Computed values

LAK gives cubic HfTi3N4 (#221) a density of states within about 0.4 eV of the Fermi level of 0.405 states/eV per atom.